{"compound": "the aqueous cleavage of the Zn-O bond of Zn(OH)(H2O)2-OIn(OH)2(H2O) (a cluster model of an oxide of In, Ga, Zn or Sn, such as IGZO or ITO) by HF with H3O⁺", "system": "3 further explicit waters, etchant at 1 mol/L, its parts already together, a path on which the metal first binds the new group", "method": "r²SCAN-D4/SMD//B3LYP-D4", "remark": "this method missed its lab check; includes the metal's uptake of water; the metal may hold too few waters; forms with a further bridge, which can be much lower, were left out", "G_rel of the reactant complex (RC) at 25 °C, with the infinitely separated reactants set to zero [kJ/mol]": -92.9, "ΔG of TS1 for Zn-F bond formation at 25 °C with respect to the separate reactants [kJ/mol]": -75.5, "free energy at 25 °C of the intermediate with the bond unbroken and a new non-aqua ligand on the metal centre, relative to the isolated reactants [kJ/mol]": -103.0, "free energy of the second transition state (Zn–O bond breaking) relative to the isolated reactants at 25 °C [kJ/mol]": -59.5, "G_rel of the product complex (25 °C, reference: infinitely separated reactants) [kJ/mol]": -72.8}
{"compound": "amorphous Ga-Zn oxide (Ga:Zn = 5:1)", "system": "Ga atom (with a share of the trapped electrons; neighbours O at 1.85, 1.88 and 1.91 Å; nearest metal Ga at 2.48 Å; 3.45 Å from the defect) at interstitial H (charge -1; as a hydroxyl; nearest metals Ga at 2.6 Å, Zn at 2.7 Å, Ga at 3.1 Å, Ga at 3.2 Å and Ga at 3.3 Å)", "method": "LAK ΔSCF on r²SCAN geometries", "remark": "not checked against measurements; a learned potential made the glass; metals trap two of the electrons, and in HSE06 such forms are almost never as stable as charge +1; includes a lasting rearrangement of the glass; without the cell's charged background, about 0.2 eV higher per unit of positive charge", "Ga 2p binding energy relative to the average for gallium in the defect-free film [eV]": -0.55}
{"compound": "initially clean beta-Si3N4(10-10) with 3 O substituted for 2 N at each of 3.0 × 10¹⁴ sites/cm²", "system": "reaction 2 N(surface) + 3 H2O(g) → 3 O(surface) + 2 NH3(g), 1.32 nm² cell", "method": "RPBE//r²SCAN+rVV10", "remark": "not checked against measurements; a rebuilt layer, which a real surface needn't reach; this coverage is unstable against its neighbours, or a lower structure was missed", "mean differential reaction energy over the range from zero to this coverage [eV]": -5.75, "mean differential reaction energy over the coverage step from 2.3 per nm² to this coverage [eV]": -3.33}
{"compound": "am-Al2O3 with 7.2 F per nm² of surface", "system": "reaction AlH2* + F* + H2(g) → AlH3* + HF(g) at a top Al atom (originally bonded to 2 O and 2 F), 1.11 nm² cell", "method": "HSE06-D3(BJ)//r²SCAN+rVV10", "remark": "not checked against measurements; a state may be metastable; one patch of a glass that a learned potential made; the surface is metastable, as it has a lower form", "reaction energy for uptake of the ligand [eV]": 2.34}
{"compound": "the gas-phase ion-pair formation e⁻ + MoO(NMe2)2 → Mo(NMe2)2⁺ + O⁻ + e⁻", "method": "B2GP-PLYP-D3(BJ)//ωB97X-D3(BJ)", "remark": "not checked against measurements", "thermodynamic energy threshold E_thr at 0 K [eV]": 11.39}
{"compound": "Si-C bond breaking by OH⁻ in the water-solvated Si(CH3)2(OH)-CH3 cluster model of a low-permittivity organosilicate", "system": "3 further explicit waters, etchant at 1 mol/L, direct path with no adduct", "method": "DLPNO-CCSD(T)/CBS//B3LYP-D4 plus ωB97M-V/SMD solvation", "remark": "this method missed its lab check", "G_rel of the reactant complex (RC) at 25 °C, with the infinitely separated reactants set to zero [kJ/mol]": 4.6, "Gibbs energy of the transition state relative to the separated reactants (Si-O forms, Si-C breaks and H transfer, 25 °C) [kJ/mol]": 145.5, "G_rel of the product complex (25 °C, reference: infinitely separated reactants) [kJ/mol]": -96.5}
{"compound": "low quartz (silica)", "system": "complex of H at an interstitial site and P replacing Si (H_i–P_Si), charge -1, spin 1/2, about C1 symmetry, nucleus: Si with 4 O at 1.59 to 1.63 Å, 2.97 Å from the atom with the most spin", "method": "HSE06", "remark": "this charge is never the stable one; the isotropic part lacks core polarization", "isotropic HFCC of ²⁹Si [MHz]": -13.1, "axial spin-dipolar term b of the ²⁹Si A-tensor (A∥ = a_iso + 2b) [MHz]": -1.58}
{"compound": "the gas-phase dissociation HfO(OH)2 → Hf(OH)2 + O", "method": "B2GP-PLYP-D3(BJ)//ωB97X-D3(BJ)", "remark": "not checked against measurements", "bond dissociation energy at 0 K [eV]": 6.94}
{"compound": "ZrO2(-111) (monoclinic, clean surface)", "system": "Cl atom (in Cl3Si; bonded to Si) of reacted SiCl4 (split into Cl3Si (on O and Zr) and Cl (on Zr)), coverage 0.75 per nm²", "method": "r²SCAN on r²SCAN+rVV10 geometries", "remark": "other products may be lower", "Cl Bader charge (ground state) [e]": -0.72, "Bader charge of Cl with the core hole (hole charge included) [e]": 0.04, "Bader electrons gained by the adsorbate upon core-hole creation (overestimates the charge transfer)": 0.17}
{"compound": "C_i at the asymmetric Σ27 GB of fcc Rh, (1 -4 1)/(-11 -4 5), θ = 35.4°", "system": "site ranked 117 of 129 from the most stable by a learned potential, 1.09 solute atoms per nm²", "method": "GGA-PBEsol", "remark": "not checked against measurements", "energy change on moving the solute from its most stable site in bulk Rh to this site (negative if bound) [eV]": 0.87}
{"compound": "the gas-phase dissociative electron attachment e⁻ + SnCl2I2 → SnClI2⁻ + Cl", "method": "B2GP-PLYP-D3(BJ)//ωB97X-D3(BJ)", "remark": "not checked against measurements", "thermodynamic energy threshold E_thr at 0 K [eV]": -0.58}
{"compound": "initially clean Si(100)-p(2×2) with buckled dimers after adsorption of 6.8 HCl molecules per nm²", "system": "1.18 nm² cell", "method": "r²SCAN+rVV10", "remark": "a rebuilt layer, which a real surface needn't reach; from a provisional projection", "mean H-Si ICOHP for added H bonded to 1 Si [eV]": -6.12, "mean ICOBI per H–Si bond, added H with 1 Si neighbors": 0.93}
{"compound": "a shorted capacitor of polar (Pca21) Hf0.5Zr0.5O2 (001) between Mo(001) electrodes", "system": "8 cation planes thick, ordered alloy, bcc Mo strained to fit the film, abrupt single-domain model, polarization counted from cubic fluorite, planes counted from the interface that the polarization points away from", "method": "r²SCAN+rVV10", "remark": "not checked against measurements; the electrode is strained by up to 5.6%", "layer-averaged cation Bader charge (cation layer 1) [e]": 2.50, "layer-averaged cation Bader charge (cation layer 2) [e]": 2.67, "layer-averaged cation Bader charge (cation layer 3) [e]": 2.67, "layer-averaged cation Bader charge (cation layer 4) [e]": 2.67, "layer-averaged cation Bader charge (cation layer 5) [e]": 2.67, "layer-averaged cation Bader charge (cation layer 6) [e]": 2.67}
{"compound": "amorphous InGaZnO_x (In/Ga/Zn molar ratio 3/1/2)", "system": "O atom (bonded to 1 In and 3 Zn; 3.17 Å from the defect) at an O vacancy holding two H (charge 0; as two H on metals; the missing O was bonded to 2 In and 1 Ga; nearest metals In at 1.8 Å, Ga at 2.1 Å, In at 2.4 Å, Ga at 3.1 Å and Zn at 3.4 Å)", "method": "r²SCAN", "remark": "such values missed their lab check; a learned potential made the glass; includes a lasting rearrangement of the glass", "¹⁷O quadrupole coupling C_Q (eQV_zz/h) [MHz]": 2.86, "asymmetry parameter η of the electric field gradient tensor": 0.41}
{"compound": "V_O filled by two H in amorphous In-Zn-O, In:Zn = 1:1", "system": "mean over sites, Fermi level at the conduction band minimum, against ½O2 and ½H2", "method": "r²SCAN", "remark": "a learned potential made the glass; not checked against measurements", "ΔEf (charge +2) [eV]": 1.60, "ΔEf (charge 0) [eV]": 4.07}
{"compound": "H-covered GaN(0001)", "system": "reaction GaCl(g) + H* → GaHCl* (insertion in a surface bond) at a surface Ga atom, H on three top atoms in four, 1.05 nm² cell", "method": "r²SCAN+rVV10", "d(Ga-Ga) of the new bond, product [Å]": 2.44, "bond distance of the new Ga-H bond in the product state [Å]": 1.54}
{"compound": "hydroxylated w-ZnO(10-10) with terminal OH, bridging OH and H2O coverages of 3.0, 3.0 and 3.0 nm⁻² respectively", "system": "band of the Zn-O stretch of OH2 bonded to Zn (mixed with the skeletal bend at Zn bonded to four O; 4 modes per cell), 1.3 nm² cell", "method": "GGA-PBEsol", "remark": "such values missed their lab check in r2SCAN+rVV10", "intensity-weighted harmonic frequency ΣI_iω_i/ΣI_i [cm^-1]": 395}
{"compound": "cassiterite (tin dioxide)", "system": "Au replacing Sn (AuSn), charge +1, no free-carrier scattering, 1e20 defects/cm³", "method": "HSE06 (partly with r²SCAN force constants) + T-matrix and Boltzmann transport", "remark": "the same calculation in r2SCAN missed its lab check on dopants that give free carriers; the defect's scattering is probably a little low", "lattice thermal conductivity perpendicular to the c axis at 300 K [W/m-K]": 34.9, "phonon thermal conductivity parallel to the c-axis at T = 300 K [W/m-K]": 52.4}
{"compound": "monoclinic β-Ga2O3 (C2/m) with 5.56% of the O atoms replaced by F (3.2×10²¹ cm⁻³)", "system": "periodic array of neutral dopants, site beside 3 Ga (1 of them tetrahedral), at the undoped r2SCAN lattice, a competing form, moved to the site beside 4 Ga, site symmetry m", "method": "r²SCAN", "remark": "not checked against measurements", "energy relative to the preferred form with site symmetry m [eV]": 0.21, "average F nearest-neighbor distance [Å]": 2.175, "minimum nearest-neighbor bond length d_min of F [Å]": 1.938, "longest bond distance from F to its first coordination shell [Å]": 2.285, "F displacement from the substitutional site [Å]": 0.17}
{"compound": "Ru(cod)(CO)2 adsorbed on Ru(0001)", "system": "cod: 1,5-cyclooctadiene", "method": "rev-vdW-DF2", "shortest bond between an Ru atom of the adsorbate and an Ru atom of the surface [Å]": 2.62, "shortest C-Ru distance (adsorbate C, surface Ru) [Å]": 2.10, "shortest O-Ru distance (adsorbate O, surface Ru) [Å]": 2.15, "max. Ru-C bond length (adsorbate) [Å]": 2.28, "length of the longest C-C bond within the adsorbed species [Å]": 1.54, "max. C-O bond length (adsorbate) [Å]": 1.27}
{"compound": "gaseous SiHCl2Br", "system": "name: bromodichlorosilane", "method": "CCSD(T)//ωB97X-D3(BJ)", "remark": "not checked against measurements", "electron affinity (adiabatic) [eV]": 0.60, "vertical photodetachment energy of the anion [eV]": 2.63}
{"compound": "tetragonal titanium trialuminide (TiAl3)", "space_group": "I4/mmm, no. 139", "system": "In replacing Ti (InTi)", "method": "r²SCAN", "remark": "not checked against measurements", "E_sol(In), μ_In = E_bulk(In), μ_Ti = E_bulk(Ti) [eV]": 3.21}
{"compound": "amorphous InGaZnO_x (In/Ga/Zn molar ratio 1/1/2)", "system": "O atom (neighbours Ga at 1.89 Å (which has 4 O), Zn at 1.97 Å (5 O), Zn at 2.06 Å (4 O), In at 2.63 Å (6 O); 2.02 Å from the defect) at an O vacancy (charge +2; the missing O was bonded to 2 In and 2 Zn; nearest metals Zn at 2.0 Å, In at 2.4 Å, In at 2.4 Å, Zn at 3.0 Å and Ga at 3.4 Å), 1 eV broadening, energy scale calibrated to ZnO's measured peak", "method": "r²SCAN with a full core hole", "remark": "not checked against measurements; a learned potential made the glass; includes a lasting rearrangement of the glass", "O K-edge absorption intensity at the top of peak 1 of 2 (as a cross section) [Mb]": 0.85, "maximum cross-section σ_max of O K-edge absorption peak 2 of 2 [Mb]": 0.96}
{"compound": "dissociation of SiOC(CF3)(CHC(CF3)(O))* into hfac* and Si* on Ir(211)", "system": "hfac: hexafluoroacetylacetonate", "method": "harmonic transition-state theory on RPBE//rev-vdW-DF2", "log10(kf/s⁻¹) at 200 °C": 3.9, "log10(kf/s⁻¹) at 300 °C": 5.6, "log10(kf/s⁻¹) at 400 °C": 6.8, "300 °C reverse rate constant per site at unit coverages, log10(k/s⁻¹)": 4.0}
{"compound": "Ni", "space_group": "Fm-3m", "system": "solute Au on the (111) surface, unreconstructed, with the A step (close-packed, with a square microfacet), on the vicinal (557) surface with terraces 12.0 Å wide, one Au per 7.3 Å of step, with Au as an adatom on the terrace, in an fcc hollow", "method": "RPBE on rescaled PBEsol geometries", "local magnetic moment on Au [μ_B]": 0.1}
{"compound": "cubic aluminum (Al)", "space_group": "Fm-3m, no. 225", "system": "brittle cleavage along a (111) sheet of Zr solutes occupying Al lattice sites, 3.63 Zr per nm² or 1 per 4 primitive cells of the plane, neutral cell, cut between atomic planes 2.30 Å apart", "method": "r²SCAN", "remark": "this method missed its lab check", "change in relaxed work of separation per Zr atom (bulk-to-surface segregation energy, negative if embrittling) [eV]": 0.19, "relative change in relaxed cleavage energy compared with the pristine crystal [%]": 5.9}
{"compound": "amorphous In-Ga-O with In:Ga = 1:2", "system": "O atom (bonded to 3 Ga at 1.84 to 2.03 Å), defect-free, quenched sample 1", "method": "LAK on r²SCAN geometries", "remark": "such values missed their lab check; a learned potential made the glass", "¹⁷O quadrupole coupling C_Q (eQV_zz/h) [MHz]": 5.76}
{"compound": "reaction Co(tmeda)Cl2* + Si* → Co(tmeda)Cl* + SiCl* on Co/Si-terminated CoSi(100) precovered with 14.1 Si per nm²", "system": "1.56 nm² cell, tmeda: tetramethylethylenediamine", "method": "harmonic transition-state theory on RPBE//rev-vdW-DF2", "remark": "the surface itself rearranges; an adsorbed state may be short-lived; may be too fast, as any rise to the separated fragments isn't counted", "common logarithm of the rate constant of the forward reaction in s⁻¹ per site, at 200 °C and unit coverages": 7.1, "common logarithm of the rate constant of the forward reaction in s⁻¹ per site, at 300 °C and unit coverages": 8.3, "common logarithm of the rate constant of the forward reaction in s⁻¹ per site, at 400 °C and unit coverages": 9.1}
{"compound": "amorphous SiO2 with one OH group per six Si atoms (Si36O75H6 model)", "system": "reaction Si-O + HF → Si-F + H-O of one molecule with one Si-O bond, at one 1.62 Å bond picked for a low product, with the attacked Si bonded to 4 O, and the leaving O to 2 Si at an angle of 138° to the bond, in the product", "method": "r²SCAN+rVV10", "remark": "the glass is a bond-switching model", "Bader charge on Si at the site of attack [e]": 3.28, "leaving O Bader charge [e]": -1.46, "net atomic charge of the molecule's F from Bader analysis [e]": -0.85, "net atomic charge of the transferred H from Bader analysis [e]": 0.65}
{"compound": "(100) surface of LiF", "system": "reaction Li* + F* + pyridine(g) → Li vacancy + LiF(py)(g) (py = pyridine) at a top Li atom (originally bonded to 5 F), 1.18 nm² cell", "method": "ωB97M-V//r²SCAN+rVV10", "remark": "not checked against measurements", "overall reaction energy, normalised to the number of atoms removed [eV]": 3.11}
{"compound": "an isolated pair of neutral Ti and Pb atoms", "system": "lowest electronic state found, relative to the separate atoms", "method": "scalar-relativistic ωB97M-V", "remark": "not checked against measurements", "pair potential V(r) at r = 0.7 Å [eV]": 770.9, "pair potential V(r) at r = 0.8 Å [eV]": 464.8, "pair potential V(r) at r = 0.9 Å [eV]": 293.2}
{"compound": "Pca21-phase ZrO2 doped with 12.5% La and 6.25% Si (cation-site basis) and containing 3.12% compensating O vacancies (O-site basis)", "system": "stress-free, one quasi-random Zr26La4Si2O62 cell, single domain, axis 1 the long one and 3 along the polarization as counted from fluorite", "method": "GGA-PBEsol", "remark": "not checked against measurements; the polar phase is strongly distorted; functionals disagree widely", "piezoelectric modulus e33 [C/m²]": -2.46}